{"formula": "Sc3AsS2", "sg": "Immm, No. 71", "xc": "PBEsol", "density of states within about 0.4 eV of the Fermi energy [states/eV per atom]": 0.435}
{"formula": "AlB2-type NbB2", "case": "Rh substituting for Nb (Rh_Nb), 1 in 8", "xc": "PBEsol", "remark": "doubtful", "ΔE_sub [eV]": 2.87}
{"formula": "CaCu4Zn4", "sg": "I4/m, No. 87", "xc": "r²SCAN", "formation energy from the elements [eV/atom]": -0.11}
{"formula": "SrSe2", "sg": "C2/c, No. 15", "case": "Br substituting for Se (Br_Se), 1 in 16", "xc": "HSE06", "computed largest gap near EF [eV]": 0.945, "computed energy separation between the highest filled and lowest empty states [eV]": 0.000}